Computed values

- SiCH3 adsorbed on Si-terminated tetragonal MoSi2(112) precovered with 14.5 O per nm², 1.24 nm² cell: RPBE//rev-vdW-DF2 (remark: the same calculation in rev-vdW-DF2 missed its lab check on clean surfaces; the surface itself rearranges; the layer rearranges into a higher form than its reference, and a lower one may exist; the layer has a lower arrangement that the search missed; may include a further rebuilding of the surface) formation energy E_f with respect to gaseous CH4, SiH4 and H2 2.27 eV, change in adsorption energy relative to the clean surface (positive = weaker binding) 1.94 eV